Compound, System, Functional, Remark, Result
A-type La2O3, "Co-for-La substitution, total magnetic moment 4 μB for q = 0 and 3 μB for q = -1", r2SCAN, "the host also self-traps holes; from an extrapolated curve; such barriers missed their lab check, and real ones can be far lower", classical capture barrier from the configuration-coordinate curves (hole capture at charge -1) 0.13 eV
the aqueous cleavage of the Si-Si bond of Si(NH2)3-SiH3 (a cluster model of silicon-rich nitride) by water, "3 further explicit waters, in pure water, associative path", LC-ωPBE-D3(BJ)/SMD//B3LYP-D4, this method missed its lab check, "Gibbs energy of the reactant complex relative to the separated reactants (25 °C) 10.4 kJ/mol; Gibbs energy of the first transition state relative to the separated reactants (Si-O forms and H transfer, 25 °C) 69.9 kJ/mol; Gibbs energy of the first intermediate relative to the separated reactants (adduct, 25 °C) -8.0 kJ/mol; Gibbs energy of the second transition state relative to the separated reactants (Si-Si breaks, 25 °C) 53.6 kJ/mol; Gibbs energy of the second intermediate relative to the separated reactants (with the bond broken and a new group on the center, 25 °C) 29.5 kJ/mol; Gibbs energy of the third transition state relative to the separated reactants (H transfer, 25 °C) 38.3 kJ/mol"
nitrogen incorporated in place of oxygen in an amorphous Ga-Zn-O network (Ga-to-Zn ratio of 1 to 1), "4-fold O site, pre-defect distances 1.85/1.89 Å to Ga and 2.12/2.25 Å to Zn", HSE06, "a learned potential made the glass; not checked against measurements, and a related check on crystals missed; one site in one model", transition level above valence band (+1/-1) 1.26 eV
"hydroxylated α-cristobalite SiO2(101) (single silanols, 4.9 OH/nm²)", "band of the skeletal bend at CH bonded to two C and Hf (the 2nd highest in wavenumber of 3 such; one mode per cell) at the reacting site after the step O-H* + Hf(MeCp)2Me(OMe) → O-Hf(MeCp)Me(OMe)* + MeCpH, 1.6 nm² per periodic cell", rev-vdW-DF2, not checked against measurements; the product may have lower forms, "infrared intensity (per cell, field normal to the surface) 0.2 km/mol"
bare Cu2O(111), "reaction AlMe3 → AlMe2* + Me* (dissociative adsorption), A_cell = 1.24 nm²", HSE06-D3(BJ)//r2SCAN+rVV10, r2SCAN+rVV10 missed its lab check on barriers; the reference surface relaxed to a lower form; the saddle covers only part of the step, activation barrier (from the adsorbed state) 0.25 eV; transition-state energy (relative to the separated reactants) -2.43 eV; reverse barrier 0.66 eV
substitutional N on the O site near the interface of SiO2 on the polar faces of GaN, "depth 1.2 Å in a-SiO2 from interface 2 with the N face (000-1) of GaN, site with 2 Si neighbours", HSE06, one site in one model; includes a wider rearrangement of the stack; not converged with the cell's size; this method missed its lab check, transition level above valence band of amorphous SiO2 (+1/-1) 3.24 eV; transition level below conduction band of amorphous SiO2 (+1/-1) 4.24 eV
"surface-bound SiClF3 on (210)-oriented HfSi (silicon termination, axial lengths b < c < a)", -, RPBE//rev-vdW-DF2, the same calculation in rev-vdW-DF2 missed its lab check, "adsorption energy (negative if bound) 0.11 eV; formation energy (against HF(g), SiH4(g), HCl(g) and H2(g)) -4.05 eV"
"initially bare 4H-SiC(11-20), after adsorbing 22.4 O per nm²", "reaction 1/2 O2(g) → O(surface), 1.07 nm² cell", HSE06//r2SCAN+rVV10, "r2SCAN+rVV10 missed its lab check on metals; a lower structure may exist; a rebuilt layer, which a real surface needn't reach", mean reaction energy (from zero up to this coverage) -3.47 eV; mean reaction energy (from 14.9 per nm² up to this coverage) -2.81 eV